junction between Zn₀.₅₆₂₅Cd₀.₀₆₂₅Mg₀.₃₇₅S₀.₁₂₅Te₀.₈₇₅ and In₀.₁₂₅Al₀.₆₈₇₅Ga₀.₁₈₇₅Sb, pseudomorphic on GaSb(110) by HSE06 + spin-orbit coupling (remark: this method failed a lab check: barrier for electrons) → conduction band offset ΔEc (positive if lower in Zn₀.₅₆₂₅Cd₀.₀₆₂₅Mg₀.₃₇₅S₀.₁₂₅Te₀.₈₇₅) 0.083 eV